Q: What does transition-state theory on rev-vdW-DF2//r2SCAN+rVV10 (no better than guessing on published processes) give for the initial uptake of RuO4 after the inhibitor pyrrole (100 Pa; a layer with a one-molecule gap in each cell wherever it stays) on bare Cu(111) versus amorphous SiO2 with 4.1 OH per nm² (precursor at 10 Pa) (remark: this method missed its lab check on sticking probabilities; first steps on ideal surfaces, not a film's selectivity; one patch of a glass that a learned potential made; the limits are for a further step that takes 1 s or no time; the slab has a lower form; this approach missed its lab check on selectivity; uptake on Cu(111) is rough; uptake on SiO2 is rough)?
A: The lower bound on the uptake rate on Cu(111) relative to that on SiO$_{2}$ at 150 °C, as log10 is 12.2, the lower bound on the uptake rate on Cu(111) relative to that on SiO$_{2}$ at 250 °C, as log10 is 10.7, the lower bound on the uptake rate on Cu(111) relative to that on SiO$_{2}$ at 350 °C, as log10 is 9.6, the upper end of the range of log10(rate on Cu(111) / rate on SiO$_{2}$) for uptake at 150 °C is 24.7, the upper end of the range of log10(rate on Cu(111) / rate on SiO$_{2}$) for uptake at 250 °C is 23.1 and the upper end of the range of log10(rate on Cu(111) / rate on SiO$_{2}$) for uptake at 350 °C is 21.9.